Calculated properties

| formula | space group | system | method | remark | result |
|---|---|---|---|---|---|
| amorphous InGaZnO_x (In/Ga/Zn molar ratio 1/4/1) | - | O atom (bonded to 3 Ga at 1.87 to 1.89 Å), melt-quench model no. 8, without defects | HSE06 on r2SCAN geometries | such values missed their lab check; a learned potential made the glass | C_Q(¹⁷O) 6.17 MHz |
| Ta₄N₃ | I4/mmm | Mg(Ta), NaCl-type lattice with ordered vacancies, most favourable of the nonequivalent sites | DFT (r2SCAN) | - | Mg Bader charge 1.71 e; μ(Mg) 0 Bohr magnetons; V_rel -0.8 Å3; d_min(Mg-N) 2.15 angstrom |
| monoclinic zirconia | P2₁/c | Ge(Zr)–Si(Zr) pair, charge +1, spin 1/2, about C1 symmetry, nucleus: Zr with 7 O at 2.04 to 2.27 Å, 2.25 Å from the atom with the most spin | hybrid DFT (HSE06) | - | spin density integrated over the atom's Voronoi cell -0.004 electrons; local s-channel spin population (PAW-sphere projection) -0.001 electrons; d-projected spin magnetization within the atom's PAW sphere -0.003 electrons |
| gas-phase dissociative ionization e⁻ + Nb(NtBu)F → Nb(NtBu) + F⁺ + 2 e⁻ | - | - | CCSD(T)//ωB97X-D3(BJ) | not checked against measurements; some of this molecule's thresholds have a large triples correction | 0 K thermochemical threshold energy 23.34 eV |
| surface-fluorinated α-Al₂O₃(0001), 10.2 F nm⁻² | - | reaction Al(acnac)* + 2 F* → Al vacancy + AlF2(acnac)(g) (acnac = 4-iminopent-2-en-2-olate) at a top Al atom (originally bonded to 3 F and 3 O), for a reconstructed variant of the surface, lateral cell area 1.37 nm² | rev-vdW-DF2//r2SCAN+rVV10 | not checked against measurements; the surface has many rebuilt forms, and lower ones may exist | etch product desorption energy 4.84 eV |
| bare Cu(111) surface | - | band of the symmetric Mo-Cl stretch of Cl bonded to Cu and Mo (one mode per cell) at the reacting site after the step MoO2Cl2 → MoOCl2* + O*, cell area 0.9 nm² | rev-vdW-DF2 | not checked against measurements; the product may have lower forms | integrated IR absorption intensity per cell, polarised along the surface normal 5.6 km/mol |
| the gas-phase ligand exchange WH2(O)Cl2 + AlH3 → WH3(O)Cl + AlH2Cl | - | - | ωB97X-D3(BJ) | - | R_W–Cl (reacting bond in reactant 1) 2.27 angstrom; W–Cl Mayer bond order in the first reactant (reacting bond) 1.09; Hirshfeld atomic charge on tungsten in reactant 1 0.60 e; length of the reacting Al–H bond in the second reactant 1.59 angstrom; Mayer bond index for the Al-H bond that reacts in the second reactant 0.95; q(Al) (Hirshfeld, second reactant) 0.49 e |
| bare hexagonal La2O3(0001) | - | Mo atom (bonded to 6 C) of intact adsorbed Mo(CO)6, coverage 0.83 per nm² | r2SCAN+rVV10 | a bond of the surface opens | Mo-C bond length (min) 1.98 angstrom; longest Mo–C bond length 2.26 angstrom; height relative to the topmost heavy atom of the surface before adsorption 3.0 angstrom |
| a-SiO₂ terminated by OH at an areal density of 4.1 nm⁻² | - | band of the Si-O stretch of O bonded to Mo and Si (mixed with the symmetric Mo-O stretch of O bonded to Mo and Si; the higher in wavenumber of 2 such; one mode per cell) at the reacting site before the step O-H* + (O)2MoCl3* → (O)3MoCl2* + HCl (earlier: MoCl5 binds at O-H and loses Cl as HCl, then the grafted group loses Cl as HCl to another O-H), cell area 1.5 nm² | DFT-PBEsol | one small patch, and a learned potential made the glass | mean length of the bonds involved in the stretch 1.659 angstrom |
| 4H-SiC | P63mc | Mg on Si's site next to interstitial C, in its lowest form at each charge | hybrid DFT (HSE06) | not checked against measurements | formation enthalpy change ΔH_f of the defect (q = -2, E_F = E_VBM) at -1.5% hydrostatic volumetric strain 399 meV; formation enthalpy change ΔH_f of the defect (q = -2, E_F = E_VBM) at +1.5% hydrostatic volumetric strain -393 meV; strain-induced shift in formation energy under -2% in-plane biaxial strain on (001), q = -2, E_F = E_VBM 799 meV; strain-induced shift in formation energy under +2% in-plane biaxial strain on (001), q = -2, E_F = E_VBM -1219 meV; E_form(ε = -1%) − E_form(ε = 0), uniaxial σ ∥ [100], q = -2, E_F = E_V, lowest-energy orientation -1 meV; E_form(ε = +1%) − E_form(ε = 0), uniaxial σ ∥ [100], q = -2, E_F = E_V, lowest-energy orientation -384 meV |
| F_O in a-InGaZnO₄ | - | - | hybrid DFT (HSE06) | a learned potential made the glass; not checked against measurements; some of the neutral vacancies are shallow in r2SCAN, and may ionise in a larger cell | standard deviation over sites of the Fermi level, counted upwards from the conduction band minimum, at which the ion takes two electrons and parts into a neutral O vacancy and a distant ion (charge +1) 0.23 eV |
| amorphous InGaZnO_x (In/Ga/Zn molar ratio 4/1/1) | - | Zn atom (neighbours O at 1.93, 1.95 and 2.07 Å; H at 1.68 Å; nearest metal Ga at 3.03 Å; 1.68 Å from the defect) at an O vacancy holding one H (charge -1; as H on metal; the missing O was bonded to 2 In, 1 Ga and 1 Zn; nearest metals In at 1.7 Å, Ga at 1.8 Å, Zn at 2.3 Å, In at 2.5 Å and Zn at 3.8 Å) | HSE06 ΔSCF on r2SCAN geometries | not checked against measurements; a learned potential made the glass; metals trap two of the electrons, and in HSE06 such forms are almost never as stable as charge +1; without the cell's charged background, about 0.2 eV higher per unit of positive charge | Zn 2p core-level shift (CLS) from the mean Zn binding energy in the pristine film -0.35 eV |